First-principles data

Task: estimate the N12 result for the (010) surface plane of Mg2C3 in C2/m (7.0 Å thick).
Answer: surface energy per unit area 0.7 J/m2

Q: What does HSEsol give for the (11-20) surface plane of KClF2 in R-3m (6.5 Å thick) (remark: doubtful: it includes the strain energy of another functional's geometry)?
A: The surface energy per unit area is 0.2 J/m2.

Task: estimate the r2SCAN+SOC result for the (100) surface plane of YCu2Si2 in I4/mmm (3.9 Å thick).
Answer: surface energy per unit area 1.7 J/m2

Task: estimate the BEEF-vdW result for the (110) surface of Sc5PdNi4 in P4/mmm (8.9 Å film) (remark: doubtful: it includes the strain energy of another functional's geometry).
Answer: surface energy per unit area 1.3 J/m2

Q: What does DFT (r2SCAN) give for the (110) surface plane of BaAgSbSe3 in P21/m (11.3 Å thick) (remark: doubtful: it includes the strain energy of another functional's geometry)?
A: The surface energy per unit area is 0.4 J/m2.

Q: What does DFT (LDA) give for the (001) surface plane of Ti3V2N4 in C2/m (6.2 Å thick) (remark: doubtful: it includes the strain energy of another functional's geometry)?
A: The surface energy per unit area is 2.7 J/m2.

Task: estimate the BEEF-vdW result for the (110) surface plane of Y5PtZn4 in P4/mmm (10.0 Å thick) (remark: doubtful: it includes the strain energy of another functional's geometry).
Answer: surface energy per unit area 1.1 J/m2

Q: What does HISS give for the (100) surface of Cs2SnBr4I2 in I4/mmm (15.9 Å film) (remark: doubtful: it includes the strain energy of another functional's geometry)?
A: The surface energy per unit area is 0.1 J/m2.